DFT results

| formula | space group | system | functional | remark | result |
|---|---|---|---|---|---|
| La₂Mn₂O₅ | Pbam | +4.5% shear strain between [001] and [010] | DFT-PBEsol | - | magnetic moment 0.80 μB per atom |
| Li₂O₄U | Cmmm | - | DFT-PBEsol | - | lowest optical phonon at the zone centre (negative if imaginary) -96.20 cm⁻¹; mean electronic relative permittivity 3.926; long-wavelength refractive index (mean over directions) 1.982 |
| KBiSTe | R3m | - | DFT-r2SCAN | - | elastic constant C33 50.30 GPa; elastic constant C44 21.03 GPa; Poisson's ratio (Hill average) 0.259; longitudinal speed of sound in a polycrystal 3.350 km/s; transverse speed of sound in a polycrystal 1.912 km/s; elastic Debye temperature 199.3 K |
| CoCu₄Ni₃ | P-4m2 | - | DFT-r2SCAN | - | density of states within about 0.2 eV of the Fermi level 0.872 states/eV per atom; spin polarisation near the Fermi level -59.80 %; largest spin moment on one atom 1.952 μB; orbital moment of the most magnetic element 0.080 μB |
| MgO₈P₂Sn | C2/m | +1% biaxial strain in the (010) plane | DFT-PBEsol | - | electron effective mass 0.55 electron masses |
| ordered SnSi₂.₅Ge₀.₅C₃ | R3m | at 5 GPa | GFN1-xTB (tight binding) | - | computed band gap 0.00 eV |
| MoMn3Pd12 | P4/mmm | at 3 GPa | DFT-PBEsol | - | density of states within about 0.4 eV of the Fermi level 0.866 states/eV per atom; spin polarisation near the Fermi level 21.07 %; largest spin moment on one atom 3.759 μB |
| infinite-layer CaFeO₂ | P4/mmm | at 4 GPa | DFT-r2SCAN | doubtful | density of states within about 0.2 eV of the Fermi level 0.296 states/eV per atom; mean Fermi velocity 3.852 10⁵ m/s |
| I₄LiY | C2/m | - | MN12-SX | - | computed band gap 2.09 eV |
| HI₃ | P2₁/m | - | rev-vdW-DF2 | - | density 4.367 g/cm³; mean distance to the nearest neighbour 2.198 Å; lattice constant a 5.756 Å; lattice constant b 4.360 Å; lattice constant c 11.87 Å; β of the conventional cell 103.0 ° |
| ordered SrHgIn₀.₅Ga₂.₅ | C2 | - | DFT (LDA) | doubtful: it includes the strain energy of another functional's geometry | formation energy -0.44 eV per atom |
| YbHOSe | P21/m | - | DFT-r2SCAN | doubtful | hole mass (harmonic mean over directions) 0.778 m_e |
| Bi₂Mn₆Ni | P-62m | - | DFT-r2SCAN | not the ground state; doubtful: it relaxed to a cell whose proportions differ from the given one's by over 8% | formation energy 0.07 eV per atom |
| BiCoTi | F-43m | - | DFT-PBEsol | - | density 9.963 g/cm³; mean distance to the nearest neighbour 2.576 Å; lattice constant a 5.949 Å; mean distance from the Bi site to its 4 nearest neighbours 2.576 Å |
| MgSn | Pm-3m | - | DFT-PBEsol | - | volume 23.5 Å³ per atom |
| C₆H₄N₂O₄ | P2₁/c | at 1.5 GPa | DFT (LDA) | - | computed smallest direct gap 2.312 eV |
| As₄Ga₂MgSr₂ | C2/m | +1.5% shear strain between [100] and [010] | DFT-r2SCAN | - | mean distance to the nearest neighbour 2.643 Å; shortest distance from Mg to its first shell of neighbours 2.752 Å; longest distance from Mg to its first shell of neighbours 3.340 Å |
| NaPoRb | P4/nmm | - | DFT-r2SCAN | - | electron effective mass 0.19 electron masses |
| ordered Cu₂Al₀.₅In₀.₅S₃ | Cm | - | HISS | - | computed band gap 0.00 eV |
| K₃O₄Sb | P-43n | -4.5% biaxial strain in the (001) plane | DFT-HSE06 | - | computed smallest direct gap 4.586 eV; energy relative to the unstrained cell 22.39 meV/atom; mean in-plane stress, positive in tension -3.968 GPa |
| double perovskite Ba₂INaO₆ | - | - | SevenNet-l3i5 (machine-learned potential) | - | volume 15.1 Å³ per atom |
| C₆H₁₀F₆N₂Si | P2/c | at 4 GPa | HSE06+D3 | - | computed band gap 5.22 eV |
| La₃MgN | Pmmm | -1% biaxial strain in the (010) plane | v2-sregTM | - | density of states within about 0.2 eV of the Fermi level 1.048 states/eV per atom |
| ClIZr | P1 | P1 order | DFT (LDA) | doubtful | electron effective mass 0.86 electron masses |
| Fe₇Ge | I4/mmm | - | DFT-r2SCAN | - | lattice constant a 3.525 Å; lattice constant c 15.63 Å; density 7.924 g/cm³; mean distance to the nearest neighbour 2.493 Å |
| CuNbO₃ | R-3 | - | MACE-MPA-0 (machine-learned potential) | - | elastic constant C11 219.2 GPa; elastic constant C12 127.2 GPa; elastic constant C13 66.20 GPa; elastic constant C33 114.8 GPa; elastic constant C44 -5.02 GPa |
| ordered TiAuAl₀.₅In₀.₅ | P-4m2 | - | DFT-PBEsol | - | elastic constant C33 176.0 GPa; elastic constant C44 64.03 GPa; Poisson's ratio (Hill average) 0.315; longitudinal speed of sound in a polycrystal 4.642 km/s; transverse speed of sound in a polycrystal 2.412 km/s; elastic Debye temperature 299.5 K |
| CoAu2NiIn | P3m1 | - | DFT-r2SCAN | - | density of states within about 0.2 eV of the Fermi level 0.593 states/eV per atom; spin polarisation near the Fermi level -30.29 %; largest spin moment on one atom 1.906 μB |
| ordered Ti₀.₂₅Zr₀.₇₅SSe | P3m1 | - | optB88-vdW | doubtful: it includes the strain energy of another functional's geometry | formation energy -1.41 eV per atom |
| Al₂Ga₂NP₃ | P3m1 | - | MS-B86bl | - | formation energy -0.42 eV per atom |
| COV₂ | P6₃/mmc | - | r2SCAN+D3(BJ) | - | volume 9.0 Å³ per atom |
| AsHRb₂Sn | P2₁/m | - | DFT-r2SCAN | - | bulk modulus 19 GPa |